Calculated properties

Ta5Fe [Cmmm] (without spin polarization) was studied in r2SCAN, where its length of lattice vector a equals 4.640 Å, its unit-cell edge length b equals 13.48 Å, its lattice parameter c equals 3.210 Å, its mass density equals 15.89 g cm⁻³ and its mean nearest-neighbour (NN) spacing equals 2.711 Å.

Within r2SCAN, Ir2Ni [P-3m1] ((11-20)-plane biaxial strain: -0.75%) is found to have a length of lattice vector a of 2.669 Å, a lattice parameter c of 6.287 Å, a mass density of 18.86 g cm⁻³, a mean nearest-neighbour (NN) spacing of 2.549 Å, a minimum first-shell distance around Ir of 2.549 Å and a distance from iridium to the furthest atom in its first coordination sphere of 2.708 Å.

Within LDA (VWN), Fe4ZnGa [C2/m] (spins parallel) is found to have a DOS near EF (about ±0.4 eV) of 0.579 states/eV per atom, an electron spin polarization in an energy window around EF of 0.96 % and a highest spin moment of any atom of 2.187 Bohr magnetons.

SiO2 [P6322] was studied in r2SCAN, where its directionally averaged hole effective mass (harmonic mean) equals 1.683 m_e.

Within HSE06, Gd2S3-type Y2O3 [Pnma] (-3% uniaxial deformation along [010]) is found to have a distance from oxygen to the furthest atom in its first coordination sphere of 2.758 Å and a mean ε_trans of 0.791 %.

ordered VPtS3Te0.5Se0.5 [P1] (spins antiparallel between neighbouring (001) planes) was studied in HSE06+D3(BJ), where its atomic volume equals 18.3 Å^3/atom.

LiZrRhSi [F-43m] was studied in MACE-MPA-0+D3(BJ) (machine-learned potential) (remark: without LO-TO splitting), where its highest optical phonon frequency at Γ equals 502 1/cm.

Within SevenNet-0 (machine-learned potential), ordered ZnSiP1.5Sb0.5 [C2] (remark: without LO-TO splitting) is found to have a highest optical phonon frequency at Γ of 393 1/cm.

CS2 [P42/mnm] (at p = 0.5 GPa) was studied in HSE12s, where its computed smallest direct gap equals 3.666 eV.

Mg2LaTaO6 [R-3] (+1% uniaxial deformation along [11-20]) was studied in N12, where its computed smallest direct gap equals 4.206 eV.

Within PBEsol, MnCrSi2 [P21] is found to have an atomic volume of 11.5 Å^3/atom.

Within LDA, NiAg7 [Fm-3m] (remark: doubtful: it includes the strain energy of another functional's geometry) is found to have an enthalpy of formation of 0.12 eV/atom.